We ran DFT (r2SCAN) on Sb3AsI12Br8Cl24 (space group P1) and found that its electronic permittivity by r2SCAN is 4.66.
We ran r2SCAN+rVV10 on a neutral Hg vacancy in IrHgIn2 (space group P42/mnm) (Hg-rich) and found that its formation energy is 1.46 eV.
We ran DFT (r2SCAN) on CuAuGa2S4 (space group I-4, tetragonal) and found that its volume is 19.8 Å³ per atom.
We ran DFT (r2SCAN) on Sr3Mg4ON4 (space group P2/m) and found that its volume is 14.8 Å³ per atom.
When NpV2O6 (space group C2/m, monoclinic) is calculated with hybrid DFT (HSE06), the volume is 12.1 Å³ per atom.
When NaAg2MgZnGa3S8 (space group P2, monoclinic) is calculated with DFT (r2SCAN), the bulk modulus is 62 GPa.
We ran r2SCAN+rVV10 on CaBi2S4 (space group R-3m, rhombohedral) and found that its computed band gap is 1.52 eV.
We ran r2SCAN+rVV10 on GaAl4N5(11-20) surface (space group R3m, rhombohedral) and found that its ionization potential is 5.82 eV.
When Ba2CuIrO6 (space group I4/m, tetragonal) is calculated with r2SCAN+U, the formation energy is -1.88 eV per atom.
When CaRe2O8 (phase not stated) is measured, the density is 4.94 g/cm³. When CaRe2O8 (space group P-3m1, trigonal) is calculated with r2SCAN+rVV10, the density is 5.29 g/cm³, the energy above competing phases is -132 meV/atom and the cohesive energy is 5.89 eV/atom.
When BeGaAlO4 (space group Pnma) is calculated with DFT (r2SCAN), the density is 4.70 g/cm³, the energy above competing phases is -11 meV/atom and the cohesive energy is 5.88 eV/atom.
When a neutral O vacancy defect in calcite-type CrBO3 (O-rich) is calculated with r2SCAN+U, the formation energy is 6.60 eV.
We ran r2SCAN+rVV10 on NaCu9 (space group P4/nmm) and found that its shear modulus is 25 GPa and its Young's modulus is 65 GPa.
We ran DFT (r2SCAN) on NbWRe2(110) surface (space group Fm-3m, cubic) and found that its surface energy is 2.96 J/m².
When MnSn3 (space group P-1) is calculated with DFT (r2SCAN), the mean energy of a set of vacancies is 0.62 eV.
When CsTi2TaS6(11-24) surface (space group P-6c2, hexagonal) is calculated with DFT (r2SCAN), the work function is 4.19 eV.
We ran hybrid DFT (HSE06) on Sc2GaSiSe4 (space group P-3m1) and found that its computed band gap is 1.24 eV.
We ran DFT (r2SCAN) on Sc2Nb2AlC2Br (space group P63/mmc, hexagonal) and found that its bulk modulus is 132 GPa.
We ran hybrid DFT (HSE06) on CsAsS2 (space group C2/m, monoclinic) and found that its computed band gap is 2.39 eV.
We ran r2SCAN+rVV10 on BeGaAsTe (space group R3m, rhombohedral) and found that its bulk modulus is 67 GPa.
When Zr2OsAl3 (space group P63/mmc, hexagonal) is calculated with DFT (r2SCAN), the spin polarisation of the current, negative for the minority spin is 10 %, the lowest plasma frequency of any direction is 2.18 eV, the highest plasma frequency of any direction is 3.85 eV, the resistivity times mean free path is 22.4 10⁻¹⁶ Ω m², the resistivity times mean free path, along the best axis is 14.3 10⁻¹⁶ Ω m² and the resistivity times mean free path, along the worst axis is 31.1 10⁻¹⁶ Ω m².
When Mg3Sb2O8 (space group I-42d) is calculated with DFT (r2SCAN), the density is 4.62 g/cm³ and the cohesive energy is 4.69 eV/atom.
We ran DFT (r2SCAN) on the (110) surface of ZrNb3SiS4 (space group I4/mcm) and found that its work function is 5.27 eV.
We ran DFT (r2SCAN) on Ni5Pt3 (space group P2/m, monoclinic) and found that its formation energy is -0.10 eV per atom.